Computed values

compound & space group & theory & result \\
\hline
orthorhombic CaCl2 & Pnnm & r2SCAN+rVV10 & orientation-averaged dn/dp 16.44 10⁻³ per GPa; stress-optical constant C$_{max}$ 14.5 per TPa; maximum acousto-optic figure of merit M$_{2}$ for longitudinal waves 8.65 10⁻¹⁵ s³/kg \\
defect chalcopyrite HgGa2Se4 & I-4 & r2SCAN+rVV10 & orientation-averaged dn/dp 11.98 10⁻³ per GPa; stress-optical constant C$_{max}$ 41.17 per TPa; maximum acousto-optic figure of merit M$_{2}$ for longitudinal waves 19.4 10⁻¹⁵ s³/kg; Brillouin figure (n⁷p²/ρv)_max 557.7 10⁻⁹ m² s/kg \\